HSE06 on r2SCAN geometries run on amorphous In-Ga-Zn oxide (In:Ga:Zn = 2:3:1), O atom (bonded to 1 In and 3 Ga; to 1 In and 2 Ga without the defect; 3.58 Å from the defect) at an O vacancy holding one H (charge -1; as H on metal; the missing O was bonded to 1 In and 2 Ga; nearest metals In at 1.8 Å, Ga at 1.8 Å, Ga at 2.4 Å, Zn at 2.8 Å and In at 2.9 Å) (remark: such values missed their lab check; a learned potential made the glass; metals trap two of the electrons, and in HSE06 such forms are almost never as stable as charge +1) finished: nuclear quadrupole coupling constant C_Q of ¹⁷O = -2.80 MHz